{"formula": "Ca6PdAu5", "sg": "C2/m", "case": "Ba replacing Ca (next to 6 Au and 2 Pd), 1 in 18", "xc": "DFT (r2SCAN)", "substitution energy [eV]": 0.48}
{"formula": "AgCuHgGeTe4", "sg": "I-4", "case": "Cd replacing Hg, 1 in 5", "xc": "vdW-DF-C09", "remark": "doubtful: it includes the strain energy of another functional's geometry", "substitution energy [eV]": -0.25}
{"formula": "CsRbSnI6", "sg": "F-43m", "case": "Fe replacing Sn, 1 in 4", "xc": "DFT (PBEsol)", "remark": "doubtful", "substitution energy [eV]": 1.67}
{"formula": "Ta3W2Fe", "sg": "P4/mmm", "case": "Cu substituting for Fe, 1 in 4", "xc": "r2SCAN+rVV10", "remark": "doubtful: it includes the strain energy of another functional's geometry", "substitution energy [eV]": 0.65}
{"formula": "In5AlP2As4", "sg": "P3m1", "case": "C replacing P (next to 3 Al and 1 In), 1 in 8", "xc": "PET-OMAD-S (machine-learned potential)", "substitution energy [eV]": 3.19}
{"formula": "Ti2In", "sg": "I4/mmm", "case": "Pb replacing In, 1 in 9", "xc": "DFT (PBEsol)", "substitution energy [eV]": 0.20}
{"formula": "In2Ga5Sb7", "sg": "Cm", "case": "As substituting for Sb (site 3 of 7), 1 in 21", "xc": "r2SCAN+SOC", "remark": "doubtful: it includes the strain energy of another functional's geometry", "substitution energy [eV]": -0.42}
{"formula": "Rb2Cu2TiS4", "sg": "P4_2/mcm", "case": "Hf replacing Ti, 1 in 4", "xc": "PET-OMat-S (machine-learned potential)", "substitution energy [eV]": -0.12}